Computed values

Task: estimate the r2SCAN+rVV10 result for orthorhombic AgLa$_3$N (Cmcm).
Answer: formation enthalpy -0.7 eV atom⁻¹

Task: estimate the r²SCAN result for triclinic Au$_3$Ag$_5$S$_4$ (P1).
Answer: formation enthalpy -0.1 eV atom⁻¹